First-principles data

Crystal	Symmetry	System	Functional	Remark	Result
BaDy2O4	Pnma	at 600 K	r²SCAN	-	frequency below which phonons contribute 50% of κL 56 cm⁻¹; frequency below which phonons contribute 90% of κL 135 cm⁻¹
Ag3SbS4	Pmn21	holes	r2SCAN + spin-orbit coupling	The undoped crystal's own electrons and holes change the coefficient by 10 μV/K or more up to 10¹⁸ per cm³ at 600 K and up to 10¹⁹ at 900 K, and the second set's often at heavier doping and lower temperature too. Those values, of which some even have their sign reversed, hang on the gap, and on giving electrons and holes the same relaxation time. r2SCAN usually makes a gap too narrow. HSE06 gives these bands a gap of 1.20 eV	S (300 K, doping 1e+18 cm⁻³) 512 μV K⁻¹; S (300 K, doping 1e+19 cm⁻³) 320 μV K⁻¹; S (300 K, doping 1e+20 cm⁻³) 165 μV K⁻¹; S (300 K, doping 1e+21 cm⁻³) 78 μV K⁻¹
Cs2Ni3S4	Fmmm	at 600 K	r²SCAN	-	frequency below which phonons contribute 50% of κL 80 cm⁻¹; frequency below which phonons contribute 90% of κL 178 cm⁻¹
Ag2SrBaS2F2	No. 99	free holes	HSE06 + spin-orbit coupling	-	S (900 K, doping 1e+18 cm⁻³) 732 μV K⁻¹; S (900 K, doping 1e+19 cm⁻³) 534 μV K⁻¹; S (900 K, doping 1e+20 cm⁻³) 335 μV K⁻¹; S (900 K, doping 1e+21 cm⁻³) 140 μV K⁻¹
ThSe3	P21/m	holes	HSE06 + spin-orbit coupling	-	S (600 K, doping 1e+18 cm⁻³) 741 μV K⁻¹; S (600 K, doping 1e+19 cm⁻³) 542 μV K⁻¹; S (600 K, doping 1e+20 cm⁻³) 344 μV K⁻¹; S (600 K, doping 1e+21 cm⁻³) 150 μV K⁻¹
BaPF7	No. 2	free holes	r2SCAN + spin-orbit coupling	-	S (900 K, doping 1e+18 cm⁻³) 769 μV K⁻¹; S (900 K, doping 1e+19 cm⁻³) 571 μV K⁻¹; S (900 K, doping 1e+20 cm⁻³) 372 μV K⁻¹; S (900 K, doping 1e+21 cm⁻³) 170 μV K⁻¹
SnCdK2	No. 63	-	r²SCAN	-	RMS atomic displacement (Sn, a axis, 298 K) 0.175 Å; root-mean-square displacement of tin atoms along b at 298 K 0.136 Å; rms displacement of Sn along c at 298 K 0.148 Å
Sr4N2Te	Cmcm	-	r2SCAN+rVV10	has imaginary modes; without LO-TO splitting	highest optical phonon frequency at Γ 439 cm⁻¹
huntite-type holmium aluminum borate	-	n-type carriers	r2SCAN + spin-orbit coupling	-	S (300 K, doping 1e+18 cm⁻³) -702 μV K⁻¹; S (300 K, doping 1e+19 cm⁻³) -504 μV K⁻¹; S (300 K, doping 1e+20 cm⁻³) -307 μV K⁻¹; S (300 K, doping 1e+21 cm⁻³) -123 μV K⁻¹
Sn3S4	C2/m	-	r2SCAN + spin-orbit coupling	The undoped crystal's own electrons and holes change the coefficient by 10 μV/K or more up to 10¹⁸ per cm³ at 600 K and up to 10¹⁹ at 900 K, and the second set's often at heavier doping and lower temperature too. Those values, of which some even have their sign reversed, hang on the gap, and on giving electrons and holes the same relaxation time. r2SCAN usually makes a gap too narrow. HSE06 gives these bands a gap of 0.73 eV	electrical conductivity per relaxation time σ/τ of the undoped material at 300 K 0.00018 ×10¹⁸ per Ω m s; electrical conductivity per relaxation time σ/τ of the undoped material at 600 K 0.046 ×10¹⁸ per Ω m s; electrical conductivity per relaxation time σ/τ of the undoped material at 900 K 0.40 ×10¹⁸ per Ω m s
Sr2NCl (strontium nitride chloride)	No. 166	temp. 600 K	r²SCAN	-	frequency at which the normalised accumulated lattice thermal conductivity for 100 nm crystallites reaches 50% 81 cm⁻¹; frequency at which the normalised accumulated lattice thermal conductivity for 100 nm crystallites reaches 90% 156 cm⁻¹
Sr6ScAlB6O18	No. 148	temp. 600 K	r²SCAN	-	frequency at which the normalised accumulated lattice thermal conductivity for 100 nm crystallites reaches 50% 63 cm⁻¹; frequency at which the normalised accumulated lattice thermal conductivity for 100 nm crystallites reaches 90% 213 cm⁻¹
NbYCa2O6	No. 14	-	r²SCAN	-	maximum polar LO phonon wavenumber 726 cm⁻¹
BiNiB3O7	Aem2	-	r2SCAN+U	-	1D u_rms(Bi) at 0 K 0.030 Å; 1D u_rms(Ni) at 0 K 0.037 Å; 1D u_rms(B) at 0 K 0.049 Å; 1D u_rms(O) at 0 K 0.049 Å
ZnCdSi2As4	No. 82	-	r2SCAN + spin-orbit coupling	-	900 K intrinsic carrier concentration 1.5e+16 cm⁻³
LaCuSi	P63/mmc	-	r2SCAN + spin-orbit coupling	The undoped crystal's own electrons and holes change the coefficient by 10 μV/K or more up to 10²¹ per cm³ at 300 K, up to 10²¹ at 600 K and up to 10²¹ at 900 K, and the second set's often at heavier doping and lower temperature too. Those values, of which some even have their sign reversed, hang on the overlap, and on giving electrons and holes the same relaxation time. r2SCAN can close a real gap. HSE06 gives these bands no gap	intrinsic electrical conductivity in the a direction divided by the relaxation time at 300 K 150 ×10¹⁸ per Ω m s; intrinsic electrical conductivity in the a direction divided by the relaxation time at 600 K 150 ×10¹⁸ per Ω m s; intrinsic electrical conductivity in the a direction divided by the relaxation time at 900 K 160 ×10¹⁸ per Ω m s; σc/τ (undoped, 300 K) 39 ×10¹⁸ per Ω m s; σc/τ (undoped, 600 K) 37 ×10¹⁸ per Ω m s; σc/τ (undoped, 900 K) 36 ×10¹⁸ per Ω m s